Computed values

r2SCAN+U predicts that Cu3NiO6 in P21/c has a heat of formation of -0.67 eV/atom.

PBEsol gives LaMoN$_{3}$ in C2/c, monoclinic a compression modulus of 90 GPa.